Calculations on a neutral vanadium monovacancy (site 4 of 7) in V₁₅Co (No. 65) (32-atom simulation cell) with HSE06 hybrid DFT yield an electronic density of states near the Fermi level (within about 0.4 eV) of 0.975 states/eV per atom.

Calculations on a cobalt atom occupying a nickel lattice site in CaNiN (No. 131) (1 out of 8) with HSE06 hybrid DFT (remark: doubtful) yield a total magnetization of the cell of 7 Bohr magnetons and a highest spin moment of any atom of 1.713 Bohr magnetons.

Calculations on Ti₄SiN₃ (No. 194) with rVV10 yield an electronic density of states near the Fermi level (within about 0.4 eV) of 0.487 states/eV per atom.

Calculations on Si substituting for Ge in TiNi3Ge2 (P63/mmc) (1 in 12) with DFT-LDA (remark: doubtful: it includes the strain energy of another functional's geometry) yield a substitutional energy of -0.58 eV.

With r2SCAN meta-GGA, we obtain for Pd₂PtAu₇Ag (No. 8) a ΔHf of -0.07 eV/atom.

With DFT-LDA, we obtain for the (100) surface of Sc2MnRh3 (Cmmm) (8.7 Å film) a total magnetic moment per atom of 0.72 μ_B/atom.

Calculations on the (110) surface of Sc2NbZn (P4/mmm) (4.3 Å film) with N12 yield a specific surface energy of 1.36 J/m^2.

With DFT (PBEsol), we obtain for the (100) ordered Ba₀.₂Ca₀.₈Te surface (No. 12) (13.1 Å thick film) a specific surface energy of 0.70 J/m^2.

With r2SCAN+D3(BJ), we obtain for the (10-10) Mg₂LaAu₄Zn surface (No. 166) (3.9 Å thick film) a specific surface energy of 1.24 J/m^2.

With r2SCAN meta-GGA, we obtain for a tellurium atom occupying a boron lattice site in hexagonal NbB₂ (1 out of 16) an electronic density of states near the Fermi level (within about 0.4 eV) of 0.385 states/eV per atom.

Calculations on a neutral nickel monovacancy (4-fold site) in Ca₂NbNi₃As₄ (No. 115) (30-atom simulation cell) with r2SCAN meta-GGA yield an average outward relaxation of the first-neighbor shell around the defect of 0.085 angstrom and a largest host-atom relaxation distance of 0.097 angstrom.

With r2SCAN+rVV10, we obtain for As₂OSeS (No. 12) (remark: doubtful: it includes the strain energy of another functional's geometry) a mixing energy relative to As₂OS₂ and As₂OSe₂ in the C2/m structure of -4.792 meV/atom.

With r2SCAN+rVV10, we obtain for a hafnium atom occupying a tungsten lattice site in WMn₄Ru (No. 216) (1 out of 4) (remark: doubtful: the average over energy may be far from the value at the Fermi level itself, and can even change the other way) an electronic density of states near the Fermi level (within about 0.4 eV) of 1.062 states/eV per atom.

Calculations on the (100) surface of SrPd2Sb2 (P4/nmm) (13.9 Å film) with r2SCAN+SOC yield an electronic density of states near the Fermi level (within about 0.2 eV) of 0.453 states/eV per atom.

With DFT (PBEsol), we obtain for the (100) surface of Y2Pd2Au (P4/mbm) (11.1 Å film) a specific surface energy of 1.40 J/m^2.

With MVS, we obtain for O substituting for S (site 4 of 4) in Sc5S7 (C2/m) (1 in 21) an electronic density of states near the Fermi level (within about 0.4 eV) of 0.235 states/eV per atom.

Calculations on the (11-20) Ti₃WRu₄ surface (No. 166) (4.3 Å thick film) with DFT (PBEsol) yield a specific surface energy of 2.47 J/m^2.

Calculations on neutral interstitial nitrogen in ZrNb₂MoN₄ (No. 156) (32 atoms per supercell, pure elements as reference) with SevenNet-0 (machine-learned potential) yield a formation enthalpy of 2.22 eV.

With r2SCAN meta-GGA, we obtain for the (100) CaZn₂Al₂ surface (No. 139) (6.1 Å thick film) an electronic density of states near the Fermi level (within about 0.2 eV) of 0.558 states/eV per atom.

With r2SCAN+SOC, we obtain for a neutral Zn-on-Ag antisite (site 2 of 3) in Sr2Ag4Zn3In (P-4m2) (30-atom cell) an electronic density of states near the Fermi level (within about 0.4 eV) of 0.456 states/eV per atom.

With HSE06 hybrid DFT, we obtain for a neutral Nb interstitial in Ba2BiNbO6 (R3) (30-atom cell) (remark: doubtful) a total magnetization of the cell of 0.500 Bohr magnetons and a highest spin moment of any atom of 0.194 Bohr magnetons.

Calculations on P substituting for C (site 2 of 4) in Hf5Ti2C7 (C2/m) (1 in 21) with SG4 yield an electronic density of states near the Fermi level (within about 0.4 eV) of 0.153 states/eV per atom.

With r2SCAN+SOC, we obtain for Ti₂W₅ (No. 166) an electronic density of states near the Fermi level (within about 0.4 eV) of 0.808 states/eV per atom.

Calculations on a cadmium atom occupying a silicon lattice site in Ta₂Si (No. 140) (1 out of 8) with r2SCAN-L yield an electronic density of states near the Fermi level (within about 0.4 eV) of 0.588 states/eV per atom.

Calculations on In₇N₂PAs₄ (No. 44) with r2SCANh yield a computed gap between the highest occupied and lowest unoccupied levels of 0.051 eV.

With r2SCAN meta-GGA, we obtain for Sc₄ZrTi₃Co₈ (No. 221) (remark: doubtful) an electronic density of states near the Fermi level (within about 0.4 eV) of 0.396 states/eV per atom, a spin polarization P close to the Fermi level of 54.58 %, a shear modulus (VRH average) of 78.61 GPa, an E_VRH of 195.0 GPa, a highest zone-center phonon frequency of the computed cell of 320.3 cm⁻¹ and a highest spin moment of any atom of 1.281 Bohr magnetons.

Calculations on the (11-20) FeCo₃ surface (No. 166) (7.4 Å thick film) with SevenNet-0 (machine-learned potential) yield a specific surface energy of 2.35 J/m^2.

With HSE06 hybrid DFT, we obtain for a film, in (110) orientation, of InSb (thickness ~8 Å, As replacing the outermost Sb atoms) (remark: doubtful: this k-mesh is coarse for a metal) an electron work function of 4.90 eV.

Calculations on the (110) Cs₄CrTe₄ surface (No. 121) (15.9 Å thick film) with r2SCAN meta-GGA yield a highest spin moment of any atom of 2.772 Bohr magnetons.

With r2SCAN+SOC, we obtain for the (110) ordered Ta₀.₅Nb₀.₅W surface (No. 225) (11.3 Å thick film) an electron work function of 4.76 eV.

Calculations on a neutral sodium-on-tin antisite defect (6-fold site) in KNaSn₂Cl₆ (No. 146) (30-atom simulation cell) with DFT (PBEsol) (remark: doubtful: the moment doesn't fit the electron count, so bands are partly filled on this k-mesh) yield a total magnetization of the cell of 0.556 Bohr magnetons and a highest spin moment of any atom of 0.124 Bohr magnetons.

Calculations on the (110) surface of Sc3Rh2Ag (P4/mmm) (4.5 Å film) with BEEF-vdW (remark: doubtful) yield an electronic density of states near the Fermi level (within about 0.2 eV) of 0.785 states/eV per atom.